1. rhombohedral KTlCl2 [#166], neutral H interstitial (H_i), 28-atom simulation cell: DD-PBE0 (remark: doubtful: differences from other cells or methods may come from unequal k-meshes, smearings or other settings) maximum local spin moment 0.347 μ_B
2. Ta3VFe4P4 [Pm]: PET-OMat-S (machine-learned potential) Hill-averaged shear modulus G_H 137.3 GPa, E_VRH 348.6 GPa, highest Γ-point phonon frequency of the simulation cell 443.2 cm^-1, E_mix (ref. VFeP and TaFeP, both Pnma) 3.894 meV atom⁻¹, VRH Poisson's ratio 0.269, longitudinal acoustic velocity (polycrystalline average) 6.434 km s⁻¹
3. CuSeO4 [C2/c], neutral Cu vacancy, 36-atom cell: HSE calculated energy of the lowest unoccupied state relative to the highest occupied state 0.097 eV, net spin magnetic moment per cell 3 μ_B, maximum local spin moment 0.772 μ_B
4. hexagonal KCuSe [#194], neutral K self-interstitial (K_i), 24-atom simulation cell: r²SCAN (remark: doubtful) net spin magnetic moment per cell 0.099 μ_B, maximum local spin moment 0.005 μ_B
5. tetragonal NiCu4 [#139]: HISS near-Fermi-level density of states (DOS, window half-width ≈ 0.2 eV) 0.286 states/eV per atom
6. hexagonal Zr4RuAlC2(11-20) surface [#187], t_film = 6.5 Å: HSE (remark: doubtful: it includes the strain energy of another functional's geometry) E_surf 2.02 J m⁻²
7. Mo2RuAl5 [P4/mmm], Ag substituting for Ru, 1 in 4: WC near-Fermi-level density of states (DOS, window half-width ≈ 0.4 eV) 0.632 states/eV per atom
8. tetragonal yttrium niobate: r²SCAN crystallographic density D_x 5.502 g cm⁻³, nearest-neighbor distance averaged over all atoms 1.952 Å, lattice constant a 5.199 Å, unit cell dimension c 10.98 Å, mean Y–neighbor distance (8 nearest neighbors) 2.357 Å [measured: density 5.7 g/cm³ (fergusonite, tetragonal, natural mineral), a = 5.16, c = 10.91 Å (scheelite)]
9. V2Se [P4/nmm], sheet, 2 layers: r2SCAN+D3(BJ) vacuum work function 4.07 eV
10. tetragonal Na2Cd2AsP [#115]: HSE calculated energy band gap 0.51 eV
11. KLa2TaO6 [R3], neutral O vacancy (4-fold site), 30-atom cell: TPSSh calculated widest DOS gap near the Fermi level E_F 3.181 eV, calculated energy of the lowest unoccupied state relative to the highest occupied state 1.179 eV
12. monoclinic Y2VO5 [#15], Nb at the vanadium position (Nb_V), 1-in-4 replacement: GGA-PBEsol net spin magnetic moment per cell 4 μ_B, maximum local spin moment 1.139 μ_B
13. triclinic Sn2HgBi2(001) surface [#2], t_film = 17.2 Å: HSE vacuum work function 4.13 eV
14. MoO3-II [P21/m], Cd substituting for Mo, 1 in 8: GW (G0W0@r2SCAN) (remark: doubtful) calculated widest DOS gap near the Fermi level E_F 1.414 eV [measured: undoped MoO3 (Pnma): band gap 2.9 eV]
15. Ca2Mg10Al3Ga [C2]: BEEF-vdW (remark: doubtful: it includes the strain energy of another functional's geometry) E_mix (ref. CaMg5Ga2 and CaMg5Al2, both Immm) 10.38 meV atom⁻¹
16. orthorhombic YSc2In3N6 [#25], neutral In vacancy (VIn) (site 3 of 3), 24-atom supercell, elemental reference states: r²SCAN E_form 4.68 eV
17. rhombohedral Sc4Ru2NiGa [#166]: HSE03 near-Fermi-level density of states (DOS, window half-width ≈ 0.4 eV) 0.415 states/eV per atom
18. tetragonal Ti2CuSn [#123]: r2SCAN+SOC near-Fermi-level density of states (DOS, window half-width ≈ 0.4 eV) 0.949 states/eV per atom
19. orthorhombic In4Al2B2Sb5As3 [#44]: r²SCAN (remark: doubtful: the cell and its end members may not have kept one structure) E_mix (ref. In2AlBAs4 and In2AlBSb4, both Amm2) 63.63 meV atom⁻¹
20. tetragonal Ca4Fe4P4CN3 [#107]: HSE calculated energy band gap 0.00 eV
21. cubic SnCoGe [#216]: GGA-PBEsol incompressibility 121 GPa
22. tetragonal Sc4SiPS2(100) surface [#119], t_film = 7.9 Å: GGA-PBEsol vacuum work function 3.67 eV
23. Gd3Ni3AlGa2 [Amm2]: SevenNet-0 (machine-learned potential) incompressibility 94 GPa
24. orthorhombic Si3Ge5 [#38]: PET-MAD-S 1.6 (machine-learned potential) highest Γ-point phonon frequency of the simulation cell 418.6 cm^-1, enthalpy of mixing ΔH_mix with respect to pure I4/mmm silicon and I4/mmm germanium 9.773 meV atom⁻¹
25. tetragonal Cu9SbAs2S12 [#121], P at the As position (PAs), 1-in-4 replacement: r2SCAN+SOC near-Fermi-level density of states (DOS, window half-width ≈ 0.4 eV) 0.181 states/eV per atom
26. tetragonal Ga4AlP4As [#119]: r²SCAN electron band mass 0.36 mₑ
27. monoclinic CaPd6In6 [#12], neutral Pd vacancy (VPd) (site 1 of 2), 26-atom simulation cell: GGA-PBEsol near-Fermi-level density of states (DOS, window half-width ≈ 0.4 eV) 0.461 states/eV per atom
28. elpasolite cesium sodium lanthanum chloride [#225]: GGA-PBEsol average high-frequency dielectric constant 2.799, static refractive index n(0) averaged over directions 1.673, birefringence (n_e − n_o) 0.000
29. trigonal Hf6In2N(0001) surface [#164], t_film = 5.1 Å: PET-OMAD-S (machine-learned potential) E_surf 1.71 J m⁻²
30. orthorhombic GdCoSi3 [#42]: PET-OMat-S (machine-learned potential) volume 15.9 Å³/atom
31. AlAs [P42/mnm]: N12-SX calculated widest DOS gap near the Fermi level E_F 2.291 eV, calculated energy of the lowest unoccupied state relative to the highest occupied state 2.291 eV [measured: AlAs (cubic, F-43m): band gap 2.16 eV (indirect)]
32. monoclinic Ba8Zn4N4SbAs2P [#8]: HSE volume 26.6 Å³/atom